First-principles data

According to DFT (LDA), a neutral Li interstitial in Sn₄Ge₅Si₅ (P1, No. 1) (28-site supercell, all Δμ = 0 relative to the elemental phases) (remark: doubtful: it includes the strain energy of another functional's geometry) has an E_form of -0.1 eV.
At the MACE-MPA-0 (machine-learned potential) level, Ba2SnPbZr4O12 (Amm2) shows an E_form of -3.0 eV/atom.
At the DFT (LDA) level, the (1 0 0) surface plane of In₃P₂Sb (I4̄m2, No. 119) (4.3 Å slab) (remark: doubtful: it includes the strain energy of another functional's geometry) shows a surface energy γ of 0.6 J/m2.
At the MACE-MPA-0 (machine-learned potential) level, the (101̄0) surface plane of ordered Mg₀.₅Zn₀.₅Se (P6₃mc, No. 186) (3.6 Å slab) shows a surface energy γ of 0.3 J/m2.
At the DFT-PBEsol level, a (001) film of WMo2Si6 (about 10 Å thick ({100} on the underlying tetragonal axes), with Ti for the outermost Mo) shows a near-Fermi-level density of states (DOS, window half-width ≈ 0.2 eV) of 0.568 states/eV per atom and a spin polarization near the Fermi level of 10.59 %.
At the DFT (LDA) level, a neutral Cu interstitial in SnGe₃Si₂N₈ (Pm, No. 6) (supercell size: 28 atoms) shows a net spin magnetic moment per cell of 1 Bohr magnetons and a largest local magnetic moment (spin contribution) of 0.401 Bohr magnetons.
At the DFT-r2SCAN level, the (112̄0) surface plane of LaNiSnH₂ (P6₃/mmc, No. 194) (8.9 Å slab) shows a workfunction of 3.9 eV.
At the DFT-PBEsol level, a Cd substitutional on Ag in AgSe (F4̄3m, No. 216) (1 out of 16) shows a near-Fermi-level density of states (DOS, window half-width ≈ 0.4 eV) of 0.823 states/eV per atom.
At the HSE06@PBE level, the (101̄0) surface plane of w-AlN (5.4 Å slab) shows a computed smallest direct gap of 3.839 eV. Measurements on bulk AlN (2H, P63mc) find a band gap of 6.2 eV (300 K).
At the DFT-PBE level, the (001) surface of TaNO (C2/m) (12.9 Å film) shows an ionization energy of 6.0 eV.
At the SCAN level, the (1 0 0) surface plane of tetragonal perovskite SrHfO₃ (5.8 Å slab) shows an ionization energy of 5.6 eV.
At the DFT (LDA) level, an As substitutional on Se in a sheet of ordered AlSe₀.₅S₀.₅ (1 out of 9) shows an ionization energy of 5.7 eV.